[DFT (r2SCAN)] hexagonal B10Sc2Ti3 (P6/mmm): total magnetic moment per atom = 0.00 Bohr magnetons per atom
[DFT (r2SCAN)] cubic NNi3Zn (Pm-3m): total magnetic moment per atom = 0.00 Bohr magnetons per atom
[DFT (r2SCAN)] trigonal PSn (P-3m1): total magnetic moment per atom = 0.00 Bohr magnetons per atom
[hybrid DFT (HSE06)] tetragonal Ge3Si4Sn (I-42m): total magnetic moment per atom = 0.00 Bohr magnetons per atom
[DFT (r2SCAN)] ScNiH6 (R-3m): total magnetic moment per atom = 0.00 Bohr magnetons per atom
[DFT (r2SCAN)] cubic Ga16Ni7Sc6 (Fm-3m): total magnetic moment per atom = 0.00 Bohr magnetons per atom
[r2SCAN+rVV10] GeTe2 (Ibam): total magnetic moment per atom = 0.00 Bohr magnetons per atom
[optB86b-vdW] triclinic F5ORbRu (P1): total magnetic moment per atom = 0.00 Bohr magnetons per atom
[hybrid DFT (HSE06)] BaMg4SnBi2 (R-3m): total magnetic moment per atom = 0.00 Bohr magnetons per atom
[DFT (r2SCAN)] trigonal AlF6Sc (P312): total magnetic moment per atom = 0.00 Bohr magnetons per atom
[DFT (r2SCAN)] rhombohedral Ba4Bi3O12Pb (R-3): total magnetic moment per atom = 0.00 Bohr magnetons per atom
[r2SCAN+rVV10] orthorhombic Zn11(CN2)10(OH)F (Imm2): total magnetic moment per atom = 0.00 Bohr magnetons per atom